Computed values

Formula; Symmetry; System; Theory; Remark; Result
ScVB₄; Immm, No. 71; same cell size and shape as ScTaB₄; r2SCAN meta-GGA; -; "λe-ph 0.161; mean free path of electrons at 300 K 14.48 nm"
AlB2-type ScB₂; -; +1.6% isotropic strain within the (0001) plane; PET-OMat-S (machine-learned potential); without LO-TO splitting; highest phonon wavenumber at q = 0 (without LO–TO splitting) 710 1/cm
Hf₂ZrS₂Te₃Se; Cm, No. 8; -; PET-MAD-S 1.6 (machine-learned potential); doubtful: it includes the strain energy of another functional's geometry; E_form -1.38 eV atom⁻¹
CsRbSe; P4/nmm; -; HSE06 hybrid DFT; -; E_form -1.14 eV atom⁻¹
CoIr₃Sb₄S₄; R3, No. 146; -; HSE06 hybrid DFT; -; E_form -0.59 eV atom⁻¹
VWSe₂Te₂; P3m1, No. 156; -; DFT (PBEsol); -; calculated E_gap 0.00 eV
ordered Sn₀.₂₅Ge₀.₇₅S₀.₅Se₀.₅; R3m, No. 160; pressure: 3 GPa; HSE12s; -; volume 21.6 Å³ per atom
LaRu₂Si₂N; I4/mmm, No. 139; +1.5% uniaxial strain parallel to [110]; r2SCAN meta-GGA; -; "length of lattice vector a 4.133 Å; length of lattice vector c 11.33 Å; crystallographic density Dx 7.058 g/cm³; nearest-neighbor distance averaged over all atoms 2.130 Å; shortest Si nearest-neighbour distance 1.733 Å; longest Si bond length in the first coordination shell 1.733 Å"